Calculated properties

## Co4CuAl3 [Pmmm, no. 47], P = 1.5 GPa
DFT (PBEsol) results
volume: 11.0 Å³/atom

## Sc4Ga3Ge [Pmm2, no. 25]
MACE-MPA-0 (machine-learned potential) results
remark: without LO-TO splitting
highest zone-center phonon: 226 cm-1

## rutile VO2 [P42/mnm, no. 136]
HLE17 results
density of states within about 0.2 eV of the Fermi level: 0.437 states/eV per atom
spin polarisation near the Fermi level: 100 %
largest spin moment on one atom: 1.297 μB

## CTe2 [R-3c, no. 167], P = 1 GPa
HSE06+D3 results
lattice constant a: 12.79 Å
lattice constant c: 16.52 Å
density: 4.550 g/cm³
mean distance to the nearest neighbour: 1.895 Å
mean distance from the Te site to its first shell of neighbours: 1.895 Å

## SnTeS4 [P2/m], +3% shear strain between [100] and [010]
GLLB-SC results
electron effective mass: 0.50 m_e

## C3Si [Imm2, no. 44]
hybrid DFT (HSE06) results
computed band gap: 0.00 eV

## Chevrel-phase Mo3Te4, (11-20) biaxial strain, ε_∥ = +1.6%, ε_⊥ = 0
DFT (r2SCAN) results
mean distance to the nearest neighbour: 2.720 Å
shortest distance from Te to its first shell of neighbours: 2.737 Å
longest distance from Te to its first shell of neighbours: 2.949 Å

## CoFe [P-3m1]
PBEsol+SOC results
density of states within about 0.4 eV of the Fermi level: 0.824 states/eV per atom
largest spin moment on one atom: 2.652 μB
largest orbital moment on one atom, in size: 0.073 μB
experiment: CoFe (CuZn type, Pm-3m): ordered moment 3 μB (for Fe, ordered state)

## Sn3Sc2Se3Te3 [C2/m, no. 12]
DFT (r2SCAN) results
density: 5.617 g/cm³
mean distance to the nearest neighbour: 2.854 Å
lattice constant a: 13.33 Å
lattice constant b: 5.986 Å
lattice constant c: 8.369 Å
β of the conventional cell: 109.3 °

## C4H10N2O4 [P21/c, no. 14]
HSE06+D3(BJ) results
computed smallest direct gap: 4.758 eV
hole mass (harmonic mean over directions): 2.920 m_e

## Nb2VCr2N5 [R3m, no. 160]
MACE-MPA-0 (machine-learned potential) results
lowest optical phonon at the zone centre (negative if imaginary): 55.88 cm⁻¹

## Rb2MnBr4 [Fmmm, no. 69], uniaxial [001] strain of +2%
SevenNet-l3i5 (machine-learned potential) results
volume: 36.3 Å³/atom

## BaScSiF [P4/nmm]
hybrid DFT (HSE06) results
remark: doubtful: it includes the strain energy of another functional's geometry
formation energy: -1.89 eV/atom

## TaNbInB [P-3m1]
MACE-MPA-0 (machine-learned potential) results
lowest optical phonon at the zone centre (negative if imaginary): 51.91 cm⁻¹

## Fe2Rh5Pt [I4/mmm, no. 139], (001) biaxial strain, ε_∥ = +3%, ε_⊥ = 0
DFT (PBEsol) results
magnetic moment: 0.98 μB/atom

## CeBiTe [P4/nmm, no. 129], (100) biaxial strain, ε = -3%
BEEF-vdW results
density of states within about 0.2 eV of the Fermi level: 2.029 states/eV per atom
spin polarisation near the Fermi level: 85.44 %
largest spin moment on one atom: 0.816 μB

## Ti2RhNi8 [C2/m]
hybrid DFT (HSE06) results
density of states within about 0.4 eV of the Fermi level: 0.590 states/eV per atom

## Ag2CuF4 [Cmce, no. 64], (001) biaxial strain, ε = -0.5%
hybrid DFT (HSE06) results
remark: doubtful: the step to a band edge, which was taken from another method's bands, may not hold here
computed band gap: 2.57 eV

## Pd3Sn7 [Im-3m, no. 229]
mBEEF results
density of states within about 0.4 eV of the Fermi level: 0.488 states/eV per atom

## CoNi4 [I4/m, no. 87], [110]–[001] shear strain: +4.5%
HISS results
density of states within about 0.2 eV of the Fermi level: 0.251 states/eV per atom
spin polarisation near the Fermi level: -21.58 %
largest spin moment on one atom: 2.232 μB

## IrCu2Al4 [Cmmm], at 4.5 GPa
hybrid DFT (HSE06) results
volume: 14.0 Å³/atom

## Pd10AlGaAs2 [I4/mmm]
DFT (PBEsol) results
remark: without LO-TO splitting
highest zone-center phonon: 277 cm-1

## PtF2 [Pa-3]
hybrid DFT (HSE06) results
computed band gap: 0.00 eV

## NaHgS [C2/m, no. 12]
DFT (r2SCAN) results
hole mass (harmonic mean over directions): 0.844 m_e
shear modulus (Hill average): 7.83 GPa
Young's modulus (Hill average): 20.46 GPa
Poisson's ratio (Hill average): 0.307
longitudinal speed of sound in a polycrystal: 2.279 km/s